crystal, system, functional, remark, result
excess helium atom in a-Ta4N5, "in one cell, at the most stable site, with nearby atoms N 2.29, N 2.32, N 2.42, N 2.46, N 2.48, N 2.49, Ta 2.63, Ta 2.67, Ta 2.79, Ta 2.81, Ta 3.10, Ta 3.23, Ta 3.23 Å away, without zero-point energy", PBEsol on rescaled r2SCAN geometries, not checked against measurements; a cell of the glass isn't fully settled; a learned potential made the glass, "solution energy at the most stable site per atom, relative to He gas 0.82 eV"
an extra Cl atom in amorphous Ru37Ta37N26, "in one cell, at the most stable site, with nearby atoms Ru 2.40, Ta 2.47, Ru 2.55, Ta 2.76, Ta 2.86, Ta 3.07, Ta 3.13 Å away, without zero-point energy", RPBE on rescaled r2SCAN geometries, "not checked against measurements; a most stable site has a host atom moved to another place, and a lower one may have been missed; a learned potential made the glass", dissolution energy per atom from gaseous Cl2 at the most stable site 0.94 eV
excess bromine atom in a-Ta36Si14N50, "in one cell, at the most stable site, with nearby atoms Ta 2.63, Si 2.69, N 2.70, N 2.72, N 2.80, N 2.81, Ta 2.84, Ta 2.87, N 2.88, N 2.93, Ta 3.09 Å away, without zero-point energy", r²SCAN, "not checked against measurements; the glass itself settled at a site, which makes this unsure; a learned potential made the glass", dissolution energy per atom from gaseous Br2 at the most stable site 0.92 eV
an extra H atom in amorphous Ta4N, "in one cell, at the most stable site, with nearby atoms Ta 1.95, Ta 1.98, Ta 2.06, Ta 2.09 Å away, without zero-point energy", r²SCAN, not checked against measurements; a learned potential made the glass, dissolution energy per atom from gaseous H2 at the most stable site -0.48 eV
excess nitrogen atom in a-Ta75Si25, "mean over cells, without zero-point energy", PBEsol on rescaled r2SCAN geometries, "not checked against measurements; the glass itself settled at a site, which makes this unsure; a most stable site has a host atom moved to another place, and a lower one may have been missed; a learned potential made the glass", dissolution energy per atom from gaseous N2 at the most stable site -3.19 eV
excess argon atom in a-Ta2N, "in one cell, at the most stable site, with nearby atoms Ta 2.65, Ta 2.84, N 2.88, N 2.89, Ta 2.93, N 3.02, Ta 3.10, Ta 3.13, Ta 3.23 Å away, without zero-point energy", PBEsol on rescaled r2SCAN geometries, "not checked against measurements; a site's energy may be too low, if the glass itself settled; a most stable site has a host atom moved to another place, and a lower one may have been missed; a learned potential made the glass", "solution energy at the most stable site per atom, relative to Ar gas 2.89 eV"
an extra F atom in amorphous Ta75Si25, "mean over cells, without zero-point energy", RPBE on rescaled r2SCAN geometries, "not checked against measurements; a most stable site has a host atom moved to another place, and a lower one may have been missed; a learned potential made the glass", dissolution energy per atom from gaseous F2 at the most stable site -1.80 eV
an extra S atom in amorphous Ti42Si8N50, "in one cell, at the most stable site, with nearby atoms Si 2.19, Ti 2.31, Ti 2.56 Å away, without zero-point energy", r²SCAN, "not checked against measurements; a cell of the glass isn't fully settled; a most stable site has a host atom moved to another place, and a lower one may have been missed; a learned potential made the glass", "solution energy E_s per dissolved atom at the energetically preferred site, from S2 gas (spin S = 1) -2.66 eV"
excess argon atom in a-Ta36Si14N50, "in one cell, at the most stable site, with nearby atoms N 2.59, N 2.64, N 2.68, N 2.70, Ta 2.85, Si 2.87, N 2.88, N 2.90, Ta 2.93, N 2.95, Si 2.97, Ta 3.12, Ta 3.16, Ta 3.41 Å away, without zero-point energy", PBEsol on rescaled r2SCAN geometries, "not checked against measurements; the glass itself settled at a site, which makes this unsure; a learned potential made the glass", "solution energy at the most stable site per atom, relative to Ar gas 2.70 eV"
excess chlorine atom in a-Ti42C17N41, "in one cell, at the most stable site, with nearby atoms Ti 2.58, Ti 2.86, Ti 2.87, N 2.95, Ti 3.05, Ti 3.17 Å away, without zero-point energy", PBEsol on rescaled r2SCAN geometries, "not checked against measurements; a site's energy may be too low, if the glass itself settled; a most stable site has a host atom moved to another place, and a lower one may have been missed; a learned potential made the glass", dissolution energy per atom from gaseous Cl2 at the most stable site -1.55 eV
excess nitrogen atom in a-Ta50C25N25, "in one cell, at the most stable site, with nearby atoms Ta 2.00, Ta 2.11, Ta 2.24, Ta 2.35, Ta 2.37 Å away, without zero-point energy", RPBE on rescaled r2SCAN geometries, "not checked against measurements; a most stable site has a host atom moved to another place, and a lower one may have been missed; a learned potential made the glass", dissolution energy per atom from gaseous N2 at the most stable site -1.12 eV
an extra H atom in amorphous Ru37Ta37N26, "in one cell, at the most stable site, with nearby atoms Ru 1.68, Ta 2.01, Ta 2.10 Å away, without zero-point energy", r²SCAN, not checked against measurements; a learned potential made the glass, dissolution energy per atom from gaseous H2 at the most stable site -0.33 eV
an extra C atom in amorphous Al60Ti40, "mean over cells, without zero-point energy", r²SCAN, not checked against measurements; a learned potential made the glass, "dissolution energy at the most stable site, per atom, with diamond as reference -1.18 eV"
an extra N atom in amorphous Ta50N32O18, "in one cell, at the most stable site, with nearby atoms Ta 2.06, Ta 2.11, Ta 2.14, Ta 2.20 Å away, without zero-point energy", r²SCAN, "not checked against measurements; a cell of the glass isn't fully settled; a most stable site has a host atom moved to another place, and a lower one may have been missed; a learned potential made the glass", dissolution energy per atom from gaseous N2 at the most stable site -2.59 eV